SiO2 (space group I-43m) (at 300 K) was studied in DFT-r2SCAN, where its four-phonon percentage of the total scattering rate of heat-carrying phonons equals 15 and its tunnelling contribution as a percentage of thermal conductivity equals 16.
A neutral tin vacancy (V(Sn)) in orthorhombic Ag3Sn (Sn-rich) was studied in DFT-r2SCAN (remark: ends as Ag on Sn's site, 4.2 Å from a vacancy of Ag), where its net magnetic moment change Δμ equals 0.0 μB.
Within r²SCAN+rVV10, Au-197 Moessbauer spectrometry of HgAuAsS3 (space group Cc) is found to have a nuclear quadrupole splitting of Au of -4.35 mm/s, an electric field gradient (EFG) Vzz at gold nuclei of -39.7 ×10²¹ V/m² and a ηQ(Au) of 0.45.
Within r²SCAN+rVV10 with HSE06 band edges, monolayer Bi2Se3 on Al(110) (remark: the sheet didn't stay whole; this method failed a lab check: a barrier's change between two contacts, against spectra) is found to have a Schottky barrier Φn of -0.832 eV.
Within DFT-r2SCAN, CuVO3 (space group Im-3) is found to have a mean spins by Hirshfeld partitioning (V) of 0.64 μB.
Within r²SCAN+rVV10 with HSE06 band edges, the interface between Ag (001) and BaO-terminated BaTiO3 (001) is found to have a Schottky barrier Φn of 1.89 eV.
Cr on Hf's site in HfZr3O8 (space group I-42m) was studied in r²SCAN with HSE06 band edges, where its E(2+/+) - E_VBM equals 1.94 eV, its E_CBM - E(2+/+) equals 3.89 eV, its E(+/0) - E_VBM equals 2.05 eV, its E_CBM - E(+/0) equals 3.78 eV, its E(0/-) - E_VBM equals 2.65 eV and its E_CBM - E(0/-) equals 3.18 eV.
In14SnBi (space group P4/mmm) was studied in DFT-r2SCAN, where its ΔE_hull equals 54 meV per atom.